DFT results

At the LDA level, Au₁₀IrAg [P1̄] (remark: doubtful: it includes the strain energy of another functional's geometry) shows an energy of mixing from IrAu5 and AgAu5 in the C2/m structure of 13.17 meV/atom.